Ga$_4$SnSb$_2$Te (I-42m) by HSE06 with spin-orbit coupling where it matters, averaged at 300 K, over all directions => HSE06 mean hole effective mass m$_h$* 0.31 m_e
InGa$_3$N$_4$ (Cm), substitutional silver on the indium site by r²SCAN, against HSE06's band edges => donor energy level below the bottom of the conduction band 1.63 eV, acceptor charge transition level referenced to the VBM 1.31 eV, depth ΔE of the deepest defect level from the closer of E$_c$ and E$_v$ 0.87 eV
Ta$_8$Ru (R-3) by r²SCAN+rVV10 => magnetization M 0.0 μ_B/atom
Na2Mn3O7 (P-1) by HSE06 => formation energy from the elements -1.8 eV/atom
CaPd4Si2 (P42/mnm), (211) surface by r2SCAN => surface energy per unit area 1.3 J m⁻²
Pb$_8$HfTi$_{15}$O$_{48}$ (Cm) by B3LYP => average volume per atom 12 Å3/atom
perovskite GdNiO$_3$ (Pnma), (121) face by PET-MAD, on structures that it relaxed and DFT didn't (remark: on (121), O next to Gd and Ni, H to O) => MLIP energy of adjacent coadsorbed H$_2$O fragments (MLIP-relaxed structures) -1.63 eV
SrTiSi$_3$O$_9$ (P-6c2) by r2SCAN => crystallographic density D$_x$ 3.35 g/cc, energy above the convex hull of competing phases 8 meV per atom, atomisation energy per atom 6.47 eV/atom
TlSr$_{23}$Zr$_4$O$_{32}$ (Cmmm) by r²SCAN0 (remark: the magnetic order is undecided) => magnetization M 0.0 μ_B/atom
Tl$_9$SbTe$_6$ (I4), (101) face by r²SCAN+rVV10 => surface energy per unit area 0.3 J m⁻²
In$_4$Sb$_3$As (I-42m) by the study of doping limits (r²SCAN+rVV10, against HSE06's band edges) => n-type dopability limit below the conduction-band minimum (CBM) -0.90 eV
RbK₂ScV₂O₈ (P3̄m1, #164) by r²SCAN+rVV10 => average volume per atom 15 Å3/atom
Y$_2$Ni$_{12}$Si$_7$ (P-6) by r2SCAN => modulus of rigidity (G) 69 GPa, Young's modulus 183 GPa
Al$_2$Te$_4$O$_{11}$ (P2$_1$/c), (10-2) face by r²SCAN+rVV10 => electron affinity (semilocal DFT) 2.56 eV, ionisation potential from a semi-local functional 5.72 eV
Cu$_2$HgGeTeSe$_3$ (Cm) by r2SCAN => average volume per atom 25 Å3/atom
FeWO4 (P-1) by r²SCAN+U => magnetization M 0.0 μ_B/atom